[hybrid DFT (HSE06)] RhTi₆W₅ in Immm, no. 71 (remark: doubtful: it includes the strain energy of another functional's geometry): formation energy from the elements = -0.05 eV/atom
[DFT (PBEsol)] Ba₆Cu₅O₁₅ in R32, no. 155: formation energy from the elements = -1.56 eV/atom